DFT results

| Formula | Symmetry | Case | Theory | Remark | Surface energy [J/m²] |
|---|---|---|---|---|---|
| (100)-oriented PbSi26C27 surface | #216 | - | r2SCAN | may be polar | 3.22 |
| (1-10)-oriented Zn15NiW8O32 surface | #1 | - | r2SCAN+U | - | 0.32 |
| Ag2MgSiO4 | I-4 | (112) surface | r2SCAN | - | 1.12 |
| (100)-oriented LaPd2Au surface | #51 | - | r2SCAN | - | 1.12 |